First-principles data

| Compound | Space group | Theory | Remark | top zone-centre optical mode [cm-1] |
|---|---|---|---|---|
| GeC<sub>3</sub>O<sub>8</sub> | No. 5 | SevenNet-l3i5 (machine-learned potential) | without LO-TO splitting | 1178 |